Relaxed structures from a DFT study of these cases:
- a Se vacancy with added 2 H near the interface of amorphous Al2O3 on monolayer WSe2
- a Se vacancy near the interface of amorphous Al2O3 on monolayer WSe2

They can include metastable forms and reference structures, such as a clean host or a free molecule. Learned potentials proposed many of the starting structures, and made any amorphous part.

A periodic cell (Al64H10O100Se31W16, charge +1, net moment 1 μB), relaxed in r2SCAN+rVV10:
221
Lattice="13.1978 0 0 0 11.4296 0 0 0 19.3007" pbc="T T T"
Se 1.009 1.043 1.526
Se 4.243 1.037 1.535
Se 10.832 1.016 1.53
Se 7.514 1.055 1.497
Se 2.6 3.902 1.548
Se 4.246 6.723 1.536
Se 2.583 9.592 1.526
Se 5.896 9.597 1.52
Se 9.187 9.614 1.516
Se 12.494 9.597 1.506
Se 5.89 3.895 1.56
Se 9.209 3.897 1.615
Se 0.917 6.729 1.587
Se 7.575 6.725 1.565
Se 10.84 6.768 1.624
Se 12.439 3.889 1.669
W 12.565 0.105 3.142
W 2.615 0.07 3.211
W 5.893 0.09 3.194
W 9.122 0.137 3.157
W 0.989 2.94 3.237
W 4.233 2.933 3.224
W 7.539 2.928 3.228
W 2.603 5.785 3.229
W 5.899 5.8 3.226
W 4.24 8.638 3.181
W 0.933 8.672 3.213
W 7.55 8.659 3.195
W 10.839 8.719 3.231
W 10.766 2.812 3.297
W 9.203 5.789 3.283
W 12.469 5.808 3.293
H 11.773 1.41 4.104
H 9.983 1.353 4.229
Se 5.878 9.603 4.841
Se 9.178 9.691 4.844
Se 0.966 1.029 4.875
Se 4.254 1.022 4.883
Se 7.519 1.034 4.892
Se 12.466 3.832 4.928
Se 2.604 3.892 4.92
Se 5.886 3.891 4.893
Se 0.953 6.764 4.889
Se 4.252 6.753 4.879
Se 7.536 6.774 4.905
Se 10.833 6.811 4.94
Se 2.613 9.587 4.865
Se 12.479 9.705 4.872
Se 9.17 3.842 4.956
H 1.37 7.529 7.061
H 1.631 11.268 7.224
H 9.49 6.256 7.507
O 12.247 0.545 7.669
H 7.382 8.404 7.814
O 6.914 9.259 7.813
O 9.646 10.232 7.801
O 1.419 10.526 7.808
O 1.342 2.134 7.907
O 9.4 5.407 7.945
O 1.279 7.605 8.025
O 6.804 6.078 8.132
O 4.161 7.444 8.132
Al 10.56 0.356 8.155
O 9.034 1.102 8.221
O 6.541 0.369 8.275
O 11.604 3.204 8.336
O 7.007 3.341 8.325
O 11.98 5.968 8.334
O 12.071 8.922 8.335
O 4.221 1.875 8.404
Al 7.959 10.811 8.385
Al 12.904 2.123 8.451
O 4.33 4.672 8.538
Al 5.258 8.872 8.52
O 4.156 10.238 8.608
Al 12.941 10.516 8.585
Al 5.312 3.234 8.72
Al 12.815 7.35 8.745
Al 10.865 4.706 8.844
Al 7.881 4.918 8.821
Al 5.303 6.242 8.905
Al 4.991 0.349 8.985
Al 2.547 1.948 9.088
Al 8.201 2.297 9.123
Al 2.676 7.271 9.073
Al 10.511 9.375 9.069
Al 2.379 10.219 9.371
O 9.257 3.662 9.541
O 11.299 10.967 9.673
O 5.877 7.949 9.849
O 2.24 5.785 9.88
O 9.686 8.14 9.894
O 2.634 0.415 10.028
O 0.655 10.011 10.023
O 8.278 10.421 10.123
O 13.081 1.671 10.223
Al 3.534 4.547 10.206
O 2.827 8.617 10.233
O 2.397 3.123 10.432
O 5.211 3.316 10.542
O 0.046 7.363 10.493
O 7.657 1.677 10.648
O 5.033 0.556 10.729
O 7.526 4.964 10.668
O 10.579 5.45 10.664
O 4.846 5.852 10.662
Al 0.936 5.911 11.142
Al 8.443 8.895 11.14
Al 11.89 0.661 11.169
Al 9.163 4.382 11.253
O 13.187 4.387 11.274
Al 10.619 7.191 11.306
Al 13.112 9.146 11.396
Al 8.478 0.218 11.464
Al 0.832 2.725 11.513
Al 5.676 7.59 11.527
Al 6.064 1.744 11.561
Al 5.951 4.683 11.602
Al 3.453 0.529 11.674
O 10.166 0.862 11.664
O 11.383 8.795 11.717
O 9.004 7.391 12
Al 2.923 8.599 12.025
O 6.819 8.861 12.053
O 10.369 3.407 12.168
Al 11.656 4.655 12.191
O 12.573 10.767 12.254
O 3.542 10.285 12.423
O 1.942 6.148 12.511
O 8.997 10.024 12.504
O 6.983 0.373 12.571
O 1.804 0.934 12.557
O 1.24 8.802 12.567
O 12.491 1.781 12.652
O 6.531 3.223 12.657
O 6.371 6.284 12.663
O 11.597 6.407 12.677
O 4.309 7.719 12.661
O 4.245 1.815 12.806
O 4.441 4.7 13.043
O 1.727 3.39 13.076
O 8.679 5.036 13.138
Al 10.753 9.93 13.089
Al 10.518 1.857 13.235
Al 8.033 6.675 13.188
Al 0.251 0.433 13.49
Al 7.293 9.58 13.637
Al 2.568 5.047 13.731
O 8.663 2.134 13.798
O 12.153 4.222 13.848
Al 4.934 6.398 13.833
Al 2.675 1.892 13.902
Al 5.128 3.146 13.931
Al 7.876 3.699 13.898
O 10.745 0.014 14.062
Al 7.438 0.934 14.159
Al 3.885 10.312 14.154
Al 11.749 6.999 14.311
Al 1.116 8.903 14.307
Al 0.422 3.488 14.384
O 7.828 7.963 14.382
O 10.912 8.62 14.393
O 5.514 9.889 14.65
O 0.428 10.481 14.729
O 7.862 10.807 14.812
O 3.267 0.394 14.882
O 6.072 1.745 14.946
O 0.872 1.798 14.87
O 6.491 4.249 14.877
O 3.5 6.129 14.86
O 2.814 9.038 14.87
O 10.923 2.256 14.996
O 3.595 3.135 14.969
O 0.155 7.576 14.971
O 1.346 4.841 15.059
Al 11.152 3.998 15.343
O 11.051 5.886 15.512
O 5.784 6.887 15.486
Al 10.578 0.584 15.747
O 9.359 4.122 15.951
Al 7.503 7.574 16.123
Al 10.504 8.88 16.137
O 12.74 3.548 16.274
O 8.902 1.14 16.433
Al 4.332 6.372 16.373
Al 5.704 10.087 16.43
O 12.179 0.455 16.567
Al 6.562 4.644 16.58
O 9.351 7.643 16.557
O 9.868 10.412 16.557
Al 0.133 10.507 16.556
Al 8.177 10.85 16.564
Al 3.151 0.464 16.653
Al 6.019 1.707 16.719
Al 0.211 1.787 16.662
Al 3.559 3.428 16.729
Al 0.828 4.76 16.732
Al 9.6 5.873 16.703
Al 2.967 8.902 16.686
Al 0.126 7.743 16.794
O 7.711 5.916 16.921
O 12.091 9.007 16.91
O 7.122 9.157 16.855
Al 8.907 2.763 17.028
O 4.788 4.734 17.019
O 1.282 9.109 17.041
O 4.006 10.33 16.992
O 6.535 0.095 17.111
O 1.447 0.445 17.098
O 4.267 1.816 17.18
O 7.095 3.045 17.279
O 1.975 3.591 17.392
O 3.679 7.544 17.395
O 0.304 6.205 17.507
O 10.176 2.813 18.239
O 10.438 5.432 18.199
H 11.358 5.73 18.212
H 11.728 2.309 18.35
O 12.728 2.115 18.421
H 10.371 3.778 18.386
H 13.113 2.881 18.871

A periodic cell (Al64H10O100Se31W16, charge +1, net moment 1 μB), relaxed in r2SCAN+rVV10:
221
Lattice="13.1978 0 0 0 11.4296 0 0 0 19.3007" pbc="T T T"
Se 0.893 1.01 1.52
Se 4.146 1.016 1.541
Se 7.447 1.022 1.514
Se 10.754 1.007 1.451
Se 5.777 3.878 1.549
Se 4.138 6.711 1.534
Se 7.455 6.73 1.549
Se 2.486 9.577 1.533
Se 5.792 9.592 1.526
Se 9.087 9.628 1.528
Se 12.393 9.556 1.481
Se 2.472 3.871 1.552
Se 9.08 3.893 1.558
Se 12.33 3.895 1.603
Se 0.817 6.711 1.572
Se 10.728 6.747 1.59
W 12.398 0.046 3.089
W 2.504 0.055 3.205
W 5.804 0.073 3.202
W 9.126 0.167 3.164
W 10.651 2.829 3.19
W 0.814 2.912 3.214
W 4.126 2.917 3.218
W 7.441 2.916 3.208
W 2.492 5.768 3.218
W 5.794 5.784 3.215
W 9.085 5.776 3.247
W 0.822 8.643 3.201
W 4.145 8.621 3.187
W 7.444 8.653 3.193
W 10.739 8.678 3.205
W 12.356 5.781 3.26
H 10.314 1.249 4.197
Se 0.781 0.999 4.826
Se 2.499 9.57 4.847
Se 5.783 9.591 4.85
Se 9.098 9.678 4.824
Se 4.147 1.011 4.88
Se 7.476 1.03 4.875
Se 9.077 3.822 4.902
Se 12.312 3.794 4.875
Se 2.467 3.862 4.888
Se 5.785 3.872 4.88
Se 0.836 6.733 4.873
Se 4.144 6.726 4.872
Se 7.436 6.757 4.887
Se 10.719 6.776 4.907
Se 12.36 9.663 4.852
H 12.696 0.658 6.659
H 1.354 7.336 7.05
H 1.798 10.531 6.955
H 9.507 6.181 7.415
O 12.322 0.497 7.557
H 7.428 8.433 7.766
O 6.956 9.285 7.807
O 9.708 10.273 7.79
O 1.357 2.246 7.948
O 9.415 5.383 7.94
O 1.468 10.427 7.857
O 1.282 7.504 8.008
Al 10.576 0.409 8.137
O 6.825 6.09 8.136
O 4.183 7.451 8.135
O 9.053 1.132 8.202
O 6.584 0.396 8.308
O 7.026 3.355 8.333
O 4.253 1.879 8.407
O 11.526 3.087 8.368
O 12.036 5.846 8.374
O 12.097 8.868 8.377
Al 7.993 10.827 8.367
Al 5.298 8.871 8.504
Al 12.999 2.318 8.613
O 4.35 4.683 8.553
O 4.202 10.24 8.628
Al 13.009 10.411 8.61
Al 5.334 3.248 8.718
Al 7.893 4.93 8.826
Al 12.83 7.267 8.753
Al 10.832 4.659 8.863
Al 5.326 6.251 8.909
Al 5.028 0.359 8.998
Al 2.591 1.952 9.09
Al 8.204 2.302 9.126
Al 2.694 7.25 9.065
Al 10.534 9.391 9.065
Al 2.45 10.202 9.406
O 9.268 3.664 9.56
O 11.424 11.042 9.574
O 5.911 7.96 9.842
O 2.277 5.772 9.902
O 9.708 8.147 9.876
O 2.665 0.418 10.025
O 0.71 10.024 10.062
O 8.353 10.436 10.102
Al 3.583 4.547 10.232
O 2.848 8.591 10.24
O 13.145 1.694 10.266
O 2.451 3.112 10.457
O 5.242 3.331 10.55
O 0.073 7.348 10.496
O 5.061 0.573 10.741
O 7.689 1.684 10.659
O 7.552 4.982 10.673
O 10.595 5.448 10.669
O 4.884 5.868 10.672
Al 8.471 8.905 11.131
Al 11.945 0.679 11.191
Al 0.974 5.908 11.156
O 0.035 4.373 11.275
Al 9.174 4.387 11.28
Al 10.646 7.196 11.294
Al 13.144 9.14 11.409
Al 8.511 0.226 11.465
Al 5.704 7.594 11.518
O 10.214 0.854 11.633
Al 6.097 1.759 11.581
Al 0.921 2.718 11.573
Al 5.99 4.692 11.62
Al 3.483 0.548 11.678
O 11.401 8.82 11.678
O 9.038 7.407 11.995
Al 2.939 8.578 12.038
O 6.846 8.876 12.035
O 10.405 3.408 12.165
Al 11.692 4.658 12.182
O 12.608 10.771 12.258
O 3.537 10.295 12.419
O 1.821 0.99 12.543
O 1.979 6.174 12.522
O 9.026 10.039 12.489
O 7.013 0.373 12.575
O 1.257 8.794 12.581
O 12.512 1.78 12.668
O 6.573 3.238 12.674
O 6.405 6.299 12.668
O 11.638 6.421 12.659
O 4.347 7.735 12.667
O 4.277 1.826 12.816
O 4.475 4.716 13.047
O 1.771 3.423 13.104
O 8.712 5.05 13.13
Al 10.774 9.944 13.079
Al 10.546 1.858 13.23
Al 8.065 6.691 13.182
Al 0.279 0.449 13.511
Al 7.297 9.599 13.627
Al 2.605 5.07 13.746
O 8.699 2.138 13.773
O 12.194 4.234 13.836
Al 4.973 6.416 13.84
Al 2.717 1.914 13.918
Al 5.178 3.169 13.942
Al 7.96 3.726 13.977
O 10.764 0.027 14.051
Al 7.474 0.946 14.161
Al 3.901 10.319 14.15
Al 11.773 7.005 14.3
Al 1.137 8.908 14.322
Al 0.456 3.516 14.413
O 7.843 7.98 14.369
O 10.94 8.632 14.374
O 5.534 9.903 14.639
O 0.457 10.493 14.729
O 7.886 10.81 14.805
O 3.287 0.404 14.88
O 0.909 1.815 14.871
O 6.517 4.272 14.886
O 3.536 6.151 14.862
O 2.837 9.043 14.87
O 6.111 1.762 14.95
O 10.947 2.267 14.988
O 3.638 3.153 14.977
O 0.17 7.581 14.976
O 1.382 4.873 15.075
Al 11.172 4.005 15.319
O 11.046 5.881 15.474
O 5.807 6.911 15.494
Al 10.602 0.598 15.742
O 9.315 4.117 15.848
Al 7.521 7.591 16.113
Al 10.527 8.898 16.122
O 12.765 3.566 16.25
O 8.911 1.151 16.4
Al 4.356 6.388 16.381
Al 5.726 10.097 16.424
O 12.209 0.474 16.548
O 9.374 7.658 16.526
O 9.893 10.43 16.546
Al 6.578 4.657 16.594
Al 0.156 10.523 16.561
Al 8.198 10.856 16.558
Al 3.176 0.471 16.658
Al 6.042 1.715 16.724
Al 0.25 1.805 16.672
Al 3.582 3.434 16.739
Al 0.848 4.771 16.745
Al 9.602 5.887 16.661
Al 2.988 8.912 16.691
Al 0.141 7.756 16.801
O 7.147 9.171 16.846
O 7.734 5.93 16.909
O 12.11 9.023 16.898
Al 8.916 2.773 16.994
O 4.805 4.749 17.025
O 1.301 9.118 17.032
O 4.029 10.338 16.984
O 6.557 0.102 17.103
O 1.471 0.449 17.095
O 4.292 1.822 17.18
O 7.114 3.058 17.279
O 1.982 3.57 17.372
O 3.692 7.553 17.4
O 0.307 6.214 17.506
O 10.447 5.416 18.134
O 10.216 2.837 18.157
H 11.361 5.729 18.177
H 11.741 2.332 18.318
H 10.398 3.801 18.332
O 12.74 2.13 18.398
H 13.123 2.861 18.905

A periodic cell (Al64H10O100Se31W16), relaxed in r2SCAN+rVV10:
221
Lattice="13.1978 0 0 0 11.4296 0 0 0 19.3007" pbc="T T T"
Se 1.098 1.083 1.513
Se 4.347 1.082 1.518
Se 7.634 1.096 1.49
Se 10.963 1.058 1.536
Se 2.667 3.926 1.545
Se 5.973 3.949 1.532
Se 4.34 6.767 1.519
Se 7.666 6.793 1.543
Se 2.687 9.632 1.509
Se 6.003 9.65 1.506
Se 12.59 9.606 1.496
Se 9.304 9.691 1.534
Se 12.532 3.931 1.623
Se 9.276 3.965 1.572
Se 1.018 6.755 1.565
Se 10.937 6.798 1.599
W 2.709 0.114 3.183
W 6.002 0.139 3.177
W 12.668 0.09 3.159
W 9.264 0.246 3.167
W 1.038 2.945 3.228
W 10.815 2.908 3.215
W 4.329 2.982 3.201
W 7.62 2.985 3.199
W 2.699 5.822 3.209
W 5.997 5.85 3.203
W 1.037 8.689 3.191
W 4.346 8.684 3.163
W 7.652 8.716 3.183
W 10.958 8.727 3.216
W 9.283 5.842 3.255
W 12.566 5.826 3.263
H 10.138 1.491 4.228
H 11.748 0.676 4.452
Se 2.714 9.628 4.837
Se 5.981 9.657 4.823
Se 9.305 9.75 4.815
Se 1.058 1.042 4.863
Se 4.349 1.068 4.856
Se 7.625 1.102 4.878
Se 12.515 3.833 4.88
Se 2.681 3.919 4.888
Se 5.973 3.944 4.87
Se 9.244 3.901 4.915
Se 1.05 6.782 4.865
Se 4.349 6.796 4.856
Se 7.63 6.83 4.885
Se 10.929 6.824 4.916
Se 12.604 9.672 4.867
H 1.321 7.448 7.041
H 1.645 11.058 7.078
H 9.447 6.221 7.451
O 12.225 0.544 7.67
H 7.353 8.431 7.782
O 6.878 9.281 7.82
O 9.613 10.241 7.808
O 1.396 10.484 7.813
O 1.301 2.198 7.921
O 9.359 5.403 7.946
O 1.233 7.566 8.006
Al 10.534 0.365 8.148
O 6.764 6.084 8.137
O 4.121 7.449 8.132
O 9.006 1.106 8.234
O 6.518 0.398 8.297
O 6.966 3.347 8.327
O 12.036 8.917 8.342
O 4.183 1.88 8.407
Al 12.868 2.129 8.447
O 11.541 3.18 8.354
O 11.943 5.95 8.358
Al 7.93 10.826 8.383
O 4.289 4.678 8.543
Al 5.224 8.875 8.512
O 4.13 10.246 8.614
Al 12.915 10.51 8.565
Al 5.272 3.241 8.713
Al 12.775 7.341 8.736
Al 10.816 4.694 8.841
Al 7.84 4.922 8.817
Al 5.261 6.247 8.902
Al 4.959 0.36 8.986
Al 2.507 1.958 9.083
Al 8.154 2.296 9.12
Al 2.63 7.271 9.059
Al 10.478 9.382 9.069
Al 2.352 10.225 9.367
O 9.208 3.666 9.544
O 11.266 10.972 9.672
O 5.837 7.956 9.847
O 2.208 5.79 9.886
O 9.648 8.15 9.895
O 2.598 0.422 10.024
O 0.622 10.027 10.018
O 8.236 10.429 10.126
O 13.047 1.677 10.226
Al 3.499 4.551 10.209
O 2.784 8.617 10.224
O 2.369 3.125 10.442
O 5.177 3.321 10.541
O 0.015 7.371 10.486
O 4.996 0.563 10.732
O 7.622 1.688 10.656
O 7.486 4.974 10.67
O 10.533 5.452 10.668
O 4.812 5.858 10.664
Al 0.898 5.918 11.138
Al 8.404 8.902 11.135
Al 11.855 0.662 11.16
Al 9.119 4.382 11.253
O 13.148 4.393 11.269
Al 10.578 7.196 11.3
Al 13.076 9.153 11.384
Al 8.44 0.225 11.463
Al 0.796 2.732 11.506
Al 5.636 7.59 11.52
Al 6.028 1.751 11.563
Al 5.916 4.686 11.601
Al 3.414 0.538 11.669
O 10.131 0.862 11.661
O 11.348 8.799 11.712
O 8.966 7.398 11.998
Al 2.884 8.604 12.015
O 6.779 8.862 12.048
O 10.33 3.409 12.164
Al 11.615 4.66 12.182
O 12.536 10.77 12.25
O 3.504 10.29 12.416
O 1.897 6.153 12.512
O 8.959 10.027 12.502
O 6.945 0.374 12.573
O 1.767 0.936 12.556
O 1.202 8.808 12.56
O 12.451 1.783 12.652
O 6.494 3.231 12.661
O 6.33 6.288 12.664
O 11.561 6.414 12.669
O 4.267 7.723 12.655
O 4.207 1.821 12.806
O 4.399 4.704 13.039
O 1.686 3.394 13.072
O 8.638 5.042 13.137
Al 10.716 9.935 13.083
Al 10.481 1.859 13.227
Al 7.992 6.68 13.183
Al 0.213 0.438 13.487
Al 7.252 9.585 13.63
Al 2.525 5.049 13.728
O 8.624 2.138 13.786
O 12.113 4.226 13.838
Al 4.891 6.402 13.828
Al 2.635 1.896 13.901
Al 5.092 3.152 13.929
Al 7.848 3.707 13.917
O 10.706 0.016 14.058
Al 3.846 10.314 14.148
Al 7.404 0.937 14.16
Al 11.708 7.005 14.303
Al 1.077 8.907 14.302
Al 0.378 3.49 14.38
O 7.784 7.967 14.376
O 10.87 8.625 14.387
O 5.475 9.892 14.643
O 0.39 10.485 14.722
O 7.823 10.805 14.808
O 3.232 0.397 14.878
O 6.036 1.75 14.944
O 0.84 1.803 14.866
O 6.446 4.255 14.877
O 3.457 6.133 14.854
O 2.775 9.041 14.863
O 10.879 2.26 14.985
O 3.557 3.139 14.964
O 0.113 7.58 14.963
O 1.304 4.844 15.055
Al 11.107 4.001 15.331
O 10.999 5.886 15.492
O 5.737 6.895 15.481
Al 10.543 0.592 15.742
O 9.295 4.122 15.913
Al 7.459 7.578 16.116
Al 10.464 8.886 16.132
O 12.692 3.552 16.257
O 8.853 1.144 16.409
Al 4.287 6.373 16.368
Al 5.666 10.088 16.424
O 9.309 7.647 16.543
O 12.148 0.468 16.552
Al 6.515 4.645 16.582
O 9.831 10.421 16.552
Al 0.095 10.516 16.552
Al 8.138 10.852 16.561
Al 3.115 0.462 16.651
Al 5.98 1.708 16.718
Al 0.192 1.799 16.669
Al 3.513 3.422 16.725
Al 0.779 4.755 16.727
Al 9.552 5.876 16.684
Al 2.926 8.905 16.683
Al 0.086 7.748 16.79
O 7.083 9.16 16.847
O 7.666 5.92 16.907
O 12.051 9.012 16.898
Al 8.863 2.765 17.01
O 4.739 4.735 17.012
O 1.241 9.113 17.028
O 3.969 10.329 16.983
O 6.495 0.096 17.103
O 1.413 0.439 17.086
O 4.229 1.816 17.172
O 7.053 3.048 17.272
O 1.914 3.556 17.359
O 3.631 7.544 17.387
O 0.267 6.207 17.49
O 10.151 2.803 18.191
O 10.388 5.418 18.167
H 11.296 5.743 18.224
H 11.707 2.289 18.344
O 12.705 2.107 18.409
H 10.345 3.763 18.359
H 13.078 2.843 18.919

A periodic cell (Al64H10O100Se31W16, charge -1, net moment 1 μB), relaxed in r2SCAN+rVV10:
221
Lattice="13.1978 0 0 0 11.4296 0 0 0 19.3007" pbc="T T T"
Se 10.161 0.801 1.396
Se 0.291 0.774 1.518
Se 3.534 0.799 1.541
Se 6.819 0.813 1.478
Se 5.159 3.671 1.533
Se 8.483 3.686 1.505
Se 3.516 6.501 1.537
Se 6.835 6.524 1.536
Se 11.795 9.338 1.467
Se 1.883 9.356 1.541
Se 5.181 9.378 1.53
Se 8.481 9.407 1.496
Se 1.858 3.656 1.56
Se 11.746 3.676 1.595
Se 0.204 6.492 1.56
Se 10.119 6.535 1.579
W 10.041 2.622 3.139
W 11.79 11.26 3.072
W 8.514 11.392 3.104
W 0.207 2.674 3.215
W 3.521 2.702 3.213
W 6.841 2.71 3.169
W 1.866 5.559 3.221
W 5.18 5.574 3.205
W 8.473 5.562 3.221
W 11.755 5.565 3.247
W 0.211 8.412 3.197
W 3.539 8.404 3.197
W 6.845 8.447 3.184
W 10.137 8.474 3.183
W 1.894 11.265 3.21
W 5.201 11.292 3.197
H 9.672 1.04 4.093
Se 0.169 0.761 4.829
Se 6.894 0.828 4.841
Se 8.513 9.496 4.797
Se 11.755 9.454 4.836
Se 3.543 0.799 4.88
Se 1.853 3.643 4.884
Se 8.483 3.608 4.865
Se 11.689 3.569 4.852
Se 5.194 3.655 4.86
Se 0.21 6.513 4.895
Se 3.528 6.506 4.876
Se 6.833 6.545 4.87
Se 10.109 6.57 4.874
Se 1.88 9.345 4.853
Se 5.194 9.38 4.856
H 10.518 0.868 5.808
H 1.515 8.308 7.181
Al 10.581 0.477 7.322
H 1.724 11.407 7.302
H 9.641 6.292 7.449
H 7.554 8.528 7.699
O 9.792 10.269 7.707
O 12.31 0.595 7.806
O 7.062 9.362 7.786
O 1.458 2.098 7.92
O 9.565 5.472 7.944
O 1.547 10.629 7.854
O 1.442 7.738 7.964
O 6.971 6.117 8.139
O 4.341 7.504 8.081
O 9.219 1.11 8.222
O 6.715 0.439 8.329
O 7.193 3.381 8.311
O 11.859 3.378 8.335
O 12.12 6.122 8.3
O 12.255 9.058 8.275
O 4.381 1.928 8.396
Al 8.168 10.916 8.383
Al 13.007 2.152 8.479
O 4.499 4.714 8.509
Al 5.429 8.938 8.482
O 4.32 10.3 8.606
Al 5.495 3.278 8.701
Al 12.962 7.499 8.695
Al 13.059 10.634 8.711
Al 11.063 4.831 8.818
Al 8.056 4.957 8.805
Al 5.465 6.301 8.887
Al 5.153 0.408 8.995
Al 2.838 7.366 8.992
Al 10.704 9.583 9.043
Al 2.7 2.002 9.068
Al 8.416 2.338 9.09
Al 2.552 10.295 9.38
O 9.443 3.723 9.522
O 2.359 5.879 9.776
O 6.02 8.003 9.826
O 9.989 8.287 9.917
O 11.615 10.864 9.896
O 2.831 0.491 10.039
Al 3.649 4.647 10.132
O 0.888 10.068 10.076
O 8.509 10.485 10.114
O 3.025 8.662 10.208
O 0.045 1.737 10.257
O 2.554 3.212 10.389
O 5.434 3.337 10.518
O 0.157 7.445 10.471
O 7.877 1.742 10.635
O 4.981 5.881 10.631
O 5.226 0.605 10.742
O 7.706 5.02 10.655
O 10.77 5.526 10.651
Al 1.086 6.005 11.079
Al 8.701 8.971 11.123
Al 12.054 0.676 11.164
Al 9.353 4.447 11.219
O 0.163 4.471 11.262
Al 10.858 7.281 11.291
Al 8.695 0.293 11.444
Al 0.074 9.253 11.422
Al 6.281 1.813 11.517
Al 0.985 2.806 11.494
Al 5.88 7.698 11.512
Al 6.115 4.733 11.561
Al 3.644 0.594 11.678
O 10.357 0.933 11.709
O 11.606 8.829 11.879
O 9.208 7.444 11.956
Al 3.099 8.647 11.995
O 7.045 8.939 12.02
O 10.546 3.48 12.16
Al 11.828 4.727 12.178
O 12.772 10.847 12.324
O 2.159 6.207 12.414
O 3.725 10.34 12.409
O 9.205 10.085 12.52
O 7.199 0.435 12.558
O 2.001 0.985 12.574
O 6.719 3.283 12.64
O 6.557 6.362 12.618
O 4.505 7.795 12.637
O 1.428 8.857 12.568
O 12.684 1.868 12.685
O 11.779 6.46 12.685
O 4.422 1.884 12.805
O 1.913 3.458 13.044
O 4.637 4.763 13.023
O 8.861 5.112 13.126
Al 8.224 6.748 13.145
Al 10.959 10.007 13.14
Al 10.719 1.937 13.244
Al 0.45 0.521 13.505
Al 7.542 9.664 13.597
Al 2.755 5.121 13.671
O 8.854 2.216 13.805
O 12.329 4.287 13.829
Al 5.129 6.463 13.793
Al 2.865 1.96 13.897
Al 5.317 3.204 13.905
Al 8.058 3.773 13.871
O 10.93 0.09 14.106
Al 7.638 1.005 14.147
Al 4.078 10.379 14.137
Al 11.926 7.104 14.299
Al 1.307 9 14.302
Al 0.603 3.559 14.351
O 8.032 8.03 14.353
O 11.083 8.708 14.454
O 5.708 9.969 14.63
O 3.685 6.207 14.812
O 0.635 10.575 14.754
O 8.066 10.879 14.81
O 3.467 0.46 14.881
O 6.265 1.809 14.931
O 1.089 1.889 14.876
O 6.674 4.318 14.853
O 3.008 9.112 14.864
O 11.107 2.342 15.009
O 3.792 3.204 14.951
O 1.532 4.931 14.999
O 0.338 7.677 14.963
Al 11.342 4.088 15.331
O 5.976 6.954 15.445
O 11.238 5.975 15.489
Al 10.782 0.681 15.778
O 9.546 4.212 15.935
Al 7.698 7.651 16.096
O 12.937 3.649 16.234
Al 10.7 8.968 16.189
Al 4.518 6.446 16.326
O 9.088 1.224 16.432
Al 5.902 10.164 16.402
O 12.395 0.569 16.588
Al 6.749 4.724 16.551
O 9.539 7.728 16.573
O 10.065 10.504 16.605
Al 0.343 10.613 16.576
Al 8.373 10.933 16.564
Al 3.357 0.536 16.652
Al 6.218 1.783 16.704
Al 0.446 1.907 16.673
Al 3.757 3.496 16.704
Al 1.028 4.849 16.678
Al 9.796 5.956 16.681
Al 3.168 8.982 16.677
Al 0.33 7.841 16.786
O 7.31 9.228 16.832
O 7.9 5.995 16.89
O 12.297 9.102 16.938
Al 9.096 2.853 17.012
O 4.972 4.814 16.983
O 1.488 9.202 17.037
O 4.209 10.403 16.986
O 6.728 0.169 17.093
O 1.658 0.537 17.107
O 4.47 1.893 17.169
O 7.28 3.13 17.254
O 2.153 3.642 17.32
O 3.877 7.613 17.36
O 0.542 6.296 17.465
O 10.668 5.497 18.144
O 10.363 2.905 18.215
H 11.577 5.821 18.2
O 12.957 2.29 18.396
H 11.958 2.47 18.352
H 10.559 3.867 18.372
H 0.173 2.993 18.916
